1. a-Ru₅₄Si₃₆O₁₀, from a melt-quench simulation: DFT (PBEsol) (remark: its elements have begun to separate, so it may depend on the cell's size; a learned potential made the glass) typical nearest-neighbour O–O separation 2.51 Å, typical distance from O to its nearest Si neighbor 1.67 Å, typical distance from O to its nearest Ru neighbor 2.77 Å, typical nearest-neighbour Si–Si separation 2.74 Å, typical distance from Si to its nearest Ru neighbor 2.35 Å, typical nearest-neighbour Ru–Ru separation 2.60 Å